Calculated properties

formula  system  method  remark  result
CoSi2(111) without adsorbates, its outer trilayer consisting of one Co plane between two Si planes  F atom (bonded to C; one of 6 alike) of intact adsorbed hexafluoroacetylacetone (enol), areal coverage of 0.91 per square nanometer  PBEsol ΔSCF on r2SCAN+rVV10 geometries  its lab check passed, but had no case like this  F 1s BE (vs. EF, one-point calibration to experiment) 687.12 eV
hydroxylated α-Al2O3(0001), with 15.3 bridging OH per nm²  F atom (in F3Mo; bonded to Mo; accepting an H bond from O; one of 3 alike) of the adsorbed product of the step O-H* + (O)2MoF4* → (O)3MoF3* + HF (earlier: MoF6 binds at O-H and loses F as HF, then the grafted group loses F as HF to another O-H), coverage 0.73 per nm²  HSE06 ΔSCF on r2SCAN+rVV10 geometries  its lab check passed, but had no case like this; the product may have lower forms  F 1s core ionization energy (relative to the vacuum level of the surface with no adsorbate, calibrated using one experimental peak) 688.20 eV
Mo(110), with half a layer of O in threefold hollows (2×1)  F atom (bonded to C, and to Mo of the surface; one of 3 alike) of intact adsorbed hexafluorobutadiene, coverage 0.89 per nm²  RPBE ΔSCF on r2SCAN+rVV10 geometries  its lab check passed, but had no case like this; a bond of the surface opens  F 1s BE (vs. EF, one-point calibration to experiment) 685.85 eV
0.25 ML O(fcc)/Ir(111)-(2×2)  F atom (bonded to Ir of the surface; one of 2 alike) of reacted XeF2 (split into Xe (on Ir) and 2 × F (on Ir)), areal coverage of 0.98 per square nanometer  r2SCAN ΔSCF on r2SCAN+rVV10 geometries  its lab check passed, but had no case like this; other products may be lower  F 1s BE (vs. EF, one-point calibration to experiment) 681.80 eV
SiO2(101) (α-cristobalite, single SiOH: 4.9 nm⁻²)  F atom (in CF2; bonded to C; one of 2 alike) of reacted CF2 (turned into CHF2O (with OH from the slab, on Si)), areal coverage of 0.61 per square nanometer  r2SCAN ΔSCF on r2SCAN+rVV10 geometries  its lab check passed, but had no case like this; other products may be lower  F 1s core ionization energy (relative to the vacuum level of the surface with no adsorbate, calibrated using one experimental peak) 692.45 eV
TiN(111), with a full layer of O in the places of the next N, and H on one O in three  F atom (bonded to B; accepting an H bond from O; one of 3 alike) of intact adsorbed BF3, coverage 1.08 per nm²  RPBE ΔSCF on r2SCAN+rVV10 geometries  its lab check passed, but had no case like this; an idealized termination  F 1s BE (vs. EF, one-point calibration to experiment) 686.09 eV
fluorinated monoclinic HfO2(-111), with 18.3 F per nm²  surface F atom (bonded to Hf; level with the surface's top heavy atom; one of 3 alike)  r2SCAN ΔSCF on r2SCAN+rVV10 geometries  its lab check passed, but had no case like this; the surface is metastable, as it has a lower form  F 1s binding energy (referenced to the vacuum level, calibrated to one measured line) 690.96 eV
Si0.5Ge0.5(100)(2×1) surface with one hydrogen atom bonded to each end of every dimer  F atom (in F4S, which has no bond to the surface; bonded to S; F-S 1.56 Å; one of 2 alike) of reacted SF6 (split into F4S (with no bond to the surface) and 2 × F (on Si)), areal coverage of 0.82 per square nanometer  HSE06 ΔSCF on r2SCAN+rVV10 geometries  its lab check passed, but had no case like this; one random arrangement of the alloy; other products may be lower; less sure, as electrons probably drifted into a level that the hole pulls down; a charge-transfer final state, so the main line may lie higher  F 1s core ionization energy (relative to the vacuum level of the surface with no adsorbate, calibrated using one experimental peak) 692.87 eV
bare Cu(111) slab  F atom (bonded to Al) of intact adsorbed AlF3, areal coverage of 1.14 per square nanometer  RPBE ΔSCF on r2SCAN+rVV10 geometries  its lab check passed, but had no case like this  F 1s BE (vs. EF, one-point calibration to experiment) 684.22 eV
H/Si(100)-(2×1) (1 ML, one H per dimer atom)  F atom (in C5H6F3O2; bonded to C; one of 3 alike) of reacted trifluoroacetylacetone (enol) (turned into C5H6F3O2 (with H from the slab, on Si)), areal coverage of 0.85 per square nanometer  PBEsol ΔSCF on r2SCAN+rVV10 geometries  its lab check passed, but had no case like this; other products may be lower  F 1s core ionization energy (relative to the vacuum level of the surface with no adsorbate, calibrated using one experimental peak) 692.18 eV
bare W(110) slab  F atom (bonded to 3 W of the surface) of reacted HF (split into F (on W) and H (on W)), areal coverage of 0.88 per square nanometer  r2SCAN ΔSCF on r2SCAN+rVV10 geometries  its lab check passed, but had no case like this; other products may be lower  F 1s BE (vs. EF, one-point calibration to experiment) 684.83 eV
fluorinated cubic In2O3(111) (bixbyite structure, θ_F = 10.1 nm⁻²)  surface F atom (bonded to 3 In; 1.2 Å below the surface's top heavy atom; one of 4 alike)  HSE06 ΔSCF on r2SCAN+rVV10 geometries  its lab check passed, but had no case like this; one of several forms of this termination  F 1s binding energy (referenced to the vacuum level, calibrated to one measured line) 691.27 eV